{"formula": "Ba2ZrSnO6 (barium zirconium tin oxide)", "sg": "No. 123", "case": "+2.4% biaxial strain in the (001) plane, other dimensions held", "xc": "DFT (PBE)", "remark": "doubtful", "orientationally averaged effective hole mass (harmonic average) [m0]": 1.359, "E_strain [meV per atom]": 17.00}
{"formula": "ordered Ta0.5Nb0.5N", "sg": "No. 174", "case": "+3% uniaxial strain along [0001], other dimensions held", "xc": "DFT (PBEsol)", "calculated bandgap [eV]": 0.00}